Simulation summary

Calculations on a neutral vacant selenium site (site 2 of 3) in Pb5SnSe6 (space group P-3m1, No. 164) (relative to the pure elements, supercell of 36 atoms) with PBEsol yield a formation energy of 2.0 eV.
Calculations on a neutral vacant titanium site in TiTaNi2Si2 (space group Amm2, No. 38) (relative to the pure elements, supercell of 24 atoms) with MS-B86bl (remark: doubtful: it includes the strain energy of another functional's geometry) yield a formation energy of 2.9 eV.
With PET-OMat-S (machine-learned potential), we obtain for a neutral vacant copper site in BaMgCu (space group P4/nmm, No. 129) (relative to the pure elements, supercell of 24 atoms) (remark: doubtful: it relaxed to a cell whose proportions differ from the given one's by over 8%) a formation energy of 0.4 eV.
With SevenNet-0 (machine-learned potential), we obtain for a neutral vacant silicon site in Cu2SiTe4 (space group I-42m, No. 121) (relative to the pure elements, supercell of 35 atoms) a formation energy of 0.6 eV.
With PBEsol, we obtain for a neutral La vacancy (next to 8 La and 4 Mg) in Mg4La3 (space group I4/mmm) (35-atom cell, La-rich) a formation energy of 1.4 eV.
With r2SCAN+SOC, we obtain for a neutral native silicon interstitial in Si7C5Ge2 (space group Imm2, No. 44) (relative to the pure elements, supercell of 28 atoms) (remark: doubtful: it includes the strain energy of another functional's geometry) a formation energy of 3.3 eV.
With MACE-MPA-0 (machine-learned potential), we obtain for a neutral Se-on-Ru antisite in RuSeTe (space group P213) (24-atom cell, from the pure elements) a formation energy of 2.8 eV.
Calculations on a neutral hafnium-on-magnesium antisite (site 2 of 2) in Mg3HfZr12 (space group P4/mmm, No. 123) (relative to the pure elements, supercell of 32 atoms) with MACE-MPA-0 (machine-learned potential) yield a formation energy of 0.1 eV.
With r2SCAN+rVV10, we obtain for a neutral copper interstitial in BaP2O4H4 (space group Ccce, No. 68) (relative to the pure elements, supercell of 44 atoms) a formation energy of 3.7 eV.
With PET-MAD-S 1.6+D3(BJ) (machine-learned potential), we obtain for a neutral S interstitial in ZrSn3S7Se (space group P3m1) (36-atom cell, from the pure elements) a formation energy of 1.3 eV.
With HSE06, we obtain for a neutral As vacancy in CaAsN (space group P21/m) (48-atom cell, from the pure elements) a formation energy of 3.3 eV.
Calculations on a neutral N vacancy (site 2 of 4) in ZrTi5N6 (space group P4/mmm) (48-atom cell, from the pure elements) with r2SCAN yield a formation energy of 3.3 eV.